| Crystal | Case | Method | Remark | d(Ru–C) at the transition state for the bond being cleaved [Å] | Imaginary frequency of the transition state (magnitude, rigid slab) [cm-1] | net adsorbate charge at the transition state from Bader analysis [e] | ZPE difference between transition state and initial state [eV] |
|---|---|---|---|---|---|---|---|
| reaction Ru(chd)(CO)3* → Ru(CO)3* + chd* on Ru(10-15) precovered with 11.8 H per nm² | 1.69 nm² cell, chd: 1,3-cyclohexadiene | rev-vdW-DF2 | DFT didn't follow the whole path | 3.37 | 66 | -1.18 | -0.12 |